Simulation summary

rev-vdW-DF2 gives CO adspecies on the Si termination of tetragonal MoSi₂(112) (remark: this method missed its lab check on binding energies) a harmonic free energy of adsorption at 10 Pa (200 °C) of 0.41 eV, a harmonic free energy of adsorption at 10 Pa (300 °C) of 0.64 eV and a harmonic free energy of adsorption at 10 Pa (400 °C) of 0.87 eV.
optB88-vdW//rev-vdW-DF2 predicts that the cyclic adsorbate cyclo[CH₂CH₂CH₂CHCH] on a Mo(111) slab (remark: the same calculation in rev-vdW-DF2 missed its lab check on binding energies) has a harmonic free energy of adsorption at 10 Pa (200 °C) of -0.33 eV, a harmonic free energy of adsorption at 10 Pa (300 °C) of -0.05 eV and a harmonic free energy of adsorption at 10 Pa (400 °C) of 0.23 eV.
r2SCAN+rVV10//rev-vdW-DF2 predicts that CH₃ adsorbed on the Ru(0001) surface (remark: the same calculation in rev-vdW-DF2 missed its lab check on binding energies) has a harmonic free energy of adsorption at 10 Pa (200 °C) of -1.25 eV, a harmonic free energy of adsorption at 10 Pa (300 °C) of -1.00 eV and a harmonic free energy of adsorption at 10 Pa (400 °C) of -0.76 eV.